Calculated properties

| formula | symmetry | theory | total energy minus that of the C2/m configuration in which 42% of pairs are unlike [meV/atom] |
|---|---|---|---|
| ordered Mg0.75Zn0.25O | Cmmm | DFT (PBE) | 0.860 |